Calculated properties

* a-Al$_{0.95}$La$_{0.05}$O$_{0.6}$N$_{0.6}$: r2SCAN+rVV10 (remark: a learned potential made the glass) electronic dielectric constant 3.71, total static dielectric constant 11.0
* amorphous 56.5ZnO·13Ga$_2$O$_3$·16.9SnO$_2$·13.6WO$_3$: r2SCAN+rVV10 (remark: a learned potential made the glass) electronic dielectric constant 3.99, total static dielectric constant 13.9
* amorphous Ti79Ta21 oxide: r2SCAN+rVV10 (remark: a learned potential made the glass) electronic dielectric constant 5.43, total static dielectric constant 31.5
* a-Ge$_6$Sb$_{40}$Te$_{54}$: r2SCAN+rVV10 (remark: a learned potential made the glass) electronic dielectric constant 20.9, total static dielectric constant 44.1
* amorphous As27Si10Ge9Se54: r2SCAN+rVV10 (remark: a learned potential made the glass) electronic dielectric constant 6.78, total static dielectric constant 9.26
* a-In$_{10}$Ge$_{38}$Se$_{52}$: r2SCAN+rVV10 (remark: a learned potential made the glass) electronic dielectric constant 12.0, total static dielectric constant 25.2
* amorphous Ta45Te55 oxide: r2SCAN+rVV10 (remark: a learned potential made the glass) electronic dielectric constant 4.35, total static dielectric constant 21.9
* amorphous 71SiO$_2$·29CaO: r2SCAN+rVV10 (remark: a learned potential made the glass) electronic dielectric constant 2.46, total static dielectric constant 6.52
* amorphous 48.4ZrO$_2$·31.6ZnO·14.7HfO$_2$·5.3Ta$_2$O$_5$: r2SCAN+rVV10 (remark: a learned potential made the glass) electronic dielectric constant 4.50, total static dielectric constant 21.6
* amorphous 48.7Al$_2$O$_3$·19.3B$_2$O$_3$·31.9SiO$_2$: r2SCAN+rVV10 (remark: a learned potential made the glass) electronic dielectric constant 2.50, total static dielectric constant 6.15
* amorphous Ge18S58Se24: r2SCAN+rVV10 (remark: a learned potential made the glass) electronic dielectric constant 5.05, total static dielectric constant 6.18
* a-Al$_{0.54}$Hf$_{0.46}$O$_{1.603}$N$_{0.084}$: r2SCAN+rVV10 (remark: a learned potential made the glass) electronic dielectric constant 3.69, total static dielectric constant 14.5
* a-Hf$_{0.56}$La$_{0.27}$Si$_{0.17}$O$_{1.052}$N$_{0.542}$: r2SCAN+rVV10 (remark: a learned potential made the glass) electronic dielectric constant 4.92, total static dielectric constant 22.2
* a-Ag$_{3.9}$Sb$_{33.6}$Te$_{62.5}$: r2SCAN+rVV10 (remark: a learned potential made the glass) electronic dielectric constant 20.2, total static dielectric constant 52.1
* a-Ge$_{10}$As$_{40}$Te$_{50}$ (at.%): r2SCAN+rVV10 (remark: a learned potential made the glass) electronic dielectric constant 16.4, total static dielectric constant 28.2
* a-Si$_{12}$Sb$_{19}$Te$_{28}$Se$_{41}$: r2SCAN+rVV10 (remark: a learned potential made the glass) electronic dielectric constant 10.1, total static dielectric constant 24.7